Task: estimate the HSE06@PBE result for a 2D slab of ordered Mg₀.₅Cd₀.₅Cl₂ (+2% in-plane uniaxial strain perpendicular to the shortest lattice vector, other dimensions fixed).
Answer: calculated band gap 5.8 eV

Q: What does DFT (PBE) give for ZrGeSiS6 (space group P2)?
A: The mean atomic volume is 33 Å³ per atom.

Q: What does SevenNet-0 (machine-learned potential) give for Nb4Cr4CN3 (space group Amm2)?
A: The K$_0$ is 275 GPa.

Task: estimate the MACE-MPA-0 (machine-learned potential) result for rhombohedral ZnBe$_3$S$_2$Te$_2$ (space group R3m).
Answer: polycrystalline shear modulus in the Voigt-Reuss-Hill approximation 33.97 GPa, E$_{Hill}$ 86.77 GPa, second-order elastic constant C$_{11}$ 112.2 GPa, second-order elastic constant C$_{12}$ 44.27 GPa, second-order elastic constant C$_{13}$ 34.36 GPa and second-order elastic constant C$_{33}$ 134.6 GPa